DFT results

PBEsol gives gupeiite (Fe3Si) (uniaxial ε_[001] = -2.4%, ε⊥ = 0) a net magnetic moment of 1.11 μB/atom. As measured, unstrained Fe3Si (DO3, Fm-3m) has a saturation moment per atom of 1.2 μB (extrapolated to 0 K).
PBEsol predicts that Nb2TaC2 (R-3m, no. 166) has a calculated band gap of 0.00 eV.
PBEsol gives MgZn5SSe5 (Pm) a lowest optical phonon at the zone centre (negative if imaginary) of 46.59 cm⁻¹, a mean electronic relative permittivity of 6.729 and a long-wavelength refractive index (mean over directions) of 2.594.
PBEsol+D3(BJ) gives ordered Mg0.5Zn0.5O (P-6m2, no. 187) (pressurized to 2 GPa) a volume of 10.8 Å³/atom.
PBEsol+DMFT predicts that TiSrLi2O4 (I-42m, no. 121) has a largest lasting moment of a d shell in the paramagnet of 0.000 μB and a largest instantaneous moment of a d shell of 1.214 μB.
HSE06 predicts that Sr2CN2I2 (C2/m, no. 12) (lattice parameters set to Ba2CN2I2 values) has a calculated smallest direct gap of 4.815 eV.
PBEsol+D3 predicts that InGa3PBi3 (Amm2, no. 38) has a calculated band gap of 0.00 eV.
PBEsol+D3(BJ) predicts that Al2CuAgSe4 (I-42m, no. 121) has a calculated band gap of 0.66 eV.
PBEsol predicts that Zn2AuTa (Fm-3m, no. 225) has a volume of 15.3 Å³/atom.
PBEsol gives InAlSb2 (R3m) (+0.75% biaxial strain in the (0001) plane) a volume of 32.0 Å³/atom.
r2SCANh predicts that rhombohedral BaTiO3 (R3m) (+2.4% biaxial strain in the (0001) plane) has a calculated smallest direct gap of 4.316 eV. Measurements on unstrained BaTiO3 (tetragonal, P4mm) find a smallest direct gap of 3.05 eV (single crystal, 298 K, from k^2 extrapolation, optical absorption edge).
HSE06 predicts that NiCoZrHf (Amm2, no. 38) (remark: without LO-TO splitting) has a highest zone-center phonon frequency of 228 cm-1.